DFT results

Task: estimate the CCSD(T)//ωB97X-D3(BJ) result for the ionizing electron collision that splits a free FeI molecule to give I + Fe⁺ + 2e (remark: not checked against measurements; includes a large, rough spin-orbit shift; a ground state's spin is unsure).
Answer: thermochemical reaction threshold ΔE(0 K) 9.97 eV